DFT results

Calculations on the tetragonal B2 Ta2 Tc1 (2 0 1) surface (P4/mbm, tetragonal) with RPBE (remark: on (201), next to B, Ta and Tc) yield a barrier to splitting gaseous N2 in RPBE of 0.72 eV and an energy of N2's fragments side by side in RPBE of -1.73 eV.
Calculations on the orthorhombic Al1 Lu1 Os1 (1 0 1) surface (Pnma, orthorhombic) with RPBE (remark: on (101), next to Lu and Os) yield a barrier to splitting gaseous N2 in RPBE of 0.70 eV, a barrier to splitting adsorbed N2 in RPBE of 1.55 eV, a transition-state energy for splitting N2 in RPBE of 0.70 eV and an energy of N2's fragments side by side in RPBE of -0.98 eV.
Calculations on the (111) surface of CeOs2B2 (Fddd) with RPBE (remark: on (111), nearest to B and Ce) yield a barrier to splitting gaseous N2 in RPBE of 0.55 eV.
Calculations on the orthorhombic Mo1 P8 Ta6 Ti1 (0 0 1) surface (Cmm2, orthorhombic) with RPBE (remark: on the TiMo side of (001), next to Mo and Ti) yield a barrier to splitting gaseous N2 in RPBE of 0.13 eV, a barrier to splitting adsorbed N2 in RPBE of 1.39 eV, a transition-state energy for splitting N2 in RPBE of 0.13 eV and an energy of N2's fragments side by side in RPBE of -1.16 eV.
Calculations on the hexagonal La1 Ni2 Zn3 (10-10) surface (P6/mmm, hexagonal) with RPBE (remark: on the LaZn side of (10−10), next to La and Zn) yield a barrier to splitting gaseous N2 in RPBE of 0.69 eV, a barrier to splitting adsorbed N2 in RPBE of 1.02 eV, a transition-state energy for splitting N2 in RPBE of 0.69 eV and an energy of N2's fragments side by side in RPBE of -0.41 eV.
Calculations on the trigonal Li6 P1 Zn2 (0001) surface (P-3m1, trigonal) with RPBE (remark: on the first side of (0001), next to Li and Zn) yield a barrier to splitting gaseous N2 in RPBE of 1.02 eV, a barrier to splitting adsorbed N2 in RPBE of 1.34 eV, a transition-state energy for splitting N2 in RPBE of 1.02 eV and an energy of N2's fragments side by side in RPBE of 0.16 eV.
Calculations on the tetragonal In1 Ni2 Sc2 (2 0 1) surface (P4/mbm, tetragonal) with RPBE (remark: on (201), next to Ni and Sc) yield a barrier to splitting gaseous N2 in RPBE of 0.74 eV, a barrier to splitting adsorbed N2 in RPBE of 0.89 eV, a transition-state energy for splitting N2 in RPBE of 0.66 eV and an energy of N2's fragments side by side in RPBE of -0.80 eV.
With RPBE, we obtain for the orthorhombic Al1 Ho2 Ni2 (0 0 1) surface (Immm, orthorhombic) (remark: on (001), nearest to Ni) a barrier to splitting gaseous N2 in RPBE of 0.55 eV, a barrier to splitting adsorbed N2 in RPBE of 0.83 eV and a transition-state energy for splitting N2 in RPBE of 0.55 eV.